Simulation summary

- wurtz-stannite Ag2CdGeS4: r2SCANh high-frequency dielectric constant 5.78, lowest zone-center optical phonon frequency 30 cm⁻¹, highest zone-centre vibrational frequency including the LO shift 413 cm⁻¹